| formula | space group | system | functional | remark | result |
|---|---|---|---|---|---|
| [Pt(SO4)(OH)(H2O)2]⁻ anion in water | - | square planar, singlet, ligand bound by 1 sulfuryl O; ligand, in any protonation state: sulfate | ωB97M-V/SMD//B3LYP-D4 with 12 explicit outer waters | - | total IAO charge of the explicit outer hydration shell -0.15 e |
| reaction Ir(EtCp)(cod)* + O* → Ir(cyclo[C(CH2CH2)CHCHCHCH])(cod)* + OH* on Ir(100) | - | cod: 1,5-cyclooctadiene | harmonic transition-state theory on r2SCAN+rVV10//rev-vdW-DF2 | the same calculation in rev-vdW-DF2 missed its lab check on barriers; an adsorbate's ring lies on the surface, and has nearly left its metal; a lower path, on which other bonds change too, may exist | log10 kb (s⁻¹ per site, unit coverages) at 300 °C -25.7 |
| monoclinic hafnium oxide | P2_1/c | Cr(Hf), q = -1, S = 3/2, without phonon–carrier scattering, n_def = 1×10²⁰ cm⁻³ | r2SCAN + T-matrix and Boltzmann transport | this method missed its lab check on dopants that give free carriers; the defect's scattering is probably a little low; leaves out scattering by the defect's spin or reorientation; the host's anharmonic force constants fit less well than usual | average phonon-defect scattering rate at 1.5 THz 1.3 ns⁻¹; average phonon-defect scattering rate at 2 THz 4.2 ns⁻¹; average phonon-defect scattering rate at 3 THz 28 ns⁻¹; average phonon-defect scattering rate at 4 THz 55 ns⁻¹; average phonon-defect scattering rate at 6 THz 61 ns⁻¹; average phonon-defect scattering rate at 8 THz 100 ns⁻¹ |
| (CH3)3CNH2* → (CH3)3CNH* + H* on Cp-precovered Mo(110) (2.3 Cp/nm²) | - | 1.75 nm² surface supercell | harmonic transition-state theory on RPBE//rev-vdW-DF2 | may be too fast, as any rise to the separated fragments isn't counted; the reactant is unbound in this method, so this means little | log10 of the forward rate constant in s⁻¹ at 200 °C 4.1; log10 of the forward rate constant in s⁻¹ at 300 °C 5.7; log10 of the forward rate constant in s⁻¹ at 400 °C 6.8 |
| solid Zr(C11H19O2)4 (C11H19O2 has SMILES CC(C)C(=O)C=C([O-])CC(C)(C)C) | - | molecular crystal, C2/c symmetry, primitive-cell Z = 2, hypothetical structure with the Hf analogue as template | rev-vdW-DF2 | - | dens. 1.206 g/cm3; unit-cell length along the unique axis 17.296 Å; frequency of the lowest optical mode at the Γ point 24 cm-1 |
| Zr(NMe2)4 adsorbed on hydroxylated wurtzite ZnO(0001), with 5.6 bridging OH per nm² | - | intact molecule, surface coverage 0.92 nm^-2 | r2SCAN+rVV10 | the slab has an unscreened polarization field; a bond of the surface opens | surface preparation energy (distortion to the adsorption geometry) 2.14 eV; deformation energy of the adsorbate 2.15 eV; interaction energy between the deformed adsorbate and the deformed surface -7.62 eV; nonlocal dispersion contribution to the adsorption energy -1.05 eV |
| interfacial diffusion of Ag at the Cu(111)/Ti(0001) coincidence interface | - | 4:3 surface unit cells, twist angle 30°, in-plane strain in Ti of -0.6% and -0.6% | r2SCAN meta-GGA | this method missed its lab check; an idealized interface; may depend on the cell's width | segregation energy, E_seg, with respect to the most stable bulk site in Cu (negative for attraction) -0.07 eV |
| reaction 5 MoH2Cp2(g) + 3/2 Si2Cl6(g) + 29/2 H2(g) → Mo5Si3(s) + 5 CpH(g) + 25/2 C2H4(g) + 9 HCl(g) | - | - | RPBE//rev-vdW-DF2 | this method missed its lab check, putting depositions too far uphill | reaction energy (electronic) 0.16 eV; free energy of reaction, ΔGr, at 200 °C and a partial pressure of 1 bar for each gas -4.51 eV; free energy of reaction, ΔGr, at 300 °C and a partial pressure of 1 bar for each gas -5.85 eV; free energy of reaction, ΔGr, at 400 °C and a partial pressure of 1 bar for each gas -7.11 eV |
| N vacancy near the SiO2/polar-GaN interfaces | - | 0.7 Å into the GaN from interface 2, the N face, (000-1), of GaN against SiO2, total charge +1, reaction: among the atoms of the N vacancy + H2, a step that breaks Ga-H and Si-H and forms Ga-H and Si-H | r2SCAN meta-GGA | one path at one site in one model; a more direct path may be much lower; the products have a lower arrangement; not checked against measurements | reverse barrier 0.47 eV |
| fluorinated rutile SnO2(110), with 9.3 F per nm² | - | reaction Sn* + 4 F* + 4 HNMe2(g) → Sn vacancy + Sn(NMe2)4(g) + 4 HF(g) at a top Sn atom (originally bonded to 5 O and 1 F), 1.29 nm² cell | r2SCAN+rVV10 | this method missed its lab check on which materials etch; sensitive to the slab's thickness | overall reaction energy, normalized per atom removed 8.34 eV |
| hexagonal lanthanum oxide | - | C(La), total magnetization (μB): 1 for q = -2, 2 for q = -3, metastable minimum for q = -2 | HSE06 hybrid DFT | one charge is never the lowest (negative U); the same atoms are lower as another defect; the carrier changes its orbital on the way; one vibration describes it poorly; the host also self-traps holes; such barriers missed their lab check, and real ones can be far lower | Marcus-theory energy barrier to hole capture, initial charge -3 0.99 eV |
| GaN | - | Tc atom occupying a Ga lattice site, charge +1, spin 1/2, about Cs symmetry, nucleus: Ga with 4 N at 1.93 to 1.97 Å, 3.26 Å from the atom with the most spin, mean of 2 alike | HSE06 hybrid DFT | the isotropic part lacks core polarization | A_iso(⁶⁹Ga) 6.19 MHz; anisotropic part (A∥ − a_iso)/2 of the ⁶⁹Ga hyperfine interaction 1.21 MHz |
| Hf(NH)F3* → HfF3* + NH* on Hf/N-terminated HfN(100) | - | - | harmonic transition-state theory on r2SCAN+rVV10//rev-vdW-DF2 | the same calculation in rev-vdW-DF2 missed its lab check on barriers | log10 of the forward rate constant in s⁻¹ at 200 °C -12.2; log10 of the forward rate constant in s⁻¹ at 300 °C -7.6; log10 of the forward rate constant in s⁻¹ at 400 °C -4.4; log10 kb (s⁻¹ per site, unit coverages) at 300 °C 7.8 |
| gas-phase proton-transfer reaction Hf(CH3O)4 + PH3 → Hf(CH3O)3(PH2) + CH3OH | - | - | ωB97M-V//ωB97X-D3(BJ) | this method missed its lab check on activation energies; the saddle lies below the separated products | activation enthalpy at 298 K relative to the separated reactants on the singlet surface 102.9 kJ/mol |
| ligand detachment on Al-terminated Ni2Al3(10-11) (Al(N(CH3)2) → Al + N(CH3)2, all species adsorbed) | - | - | rev-vdW-DF2 | this method puts whole depositions too far uphill | reaction energy E_rxn, non-interacting separate adsorbates -0.52 eV |
| clean (10-10)-oriented AlN surface | - | C atom (bonded to O and Co) of intact adsorbed CoCp(CO)2, at a coverage of 1.08/nm² | PBEsol ΔSCF on r2SCAN+rVV10 geometries | not checked against measurements; less sure, as electrons probably drifted into a level that the hole pulls down | core-level C 1s binding-energy shift (relative to C bonded to O and Co in gaseous CoCp(CO)2) -0.92 eV |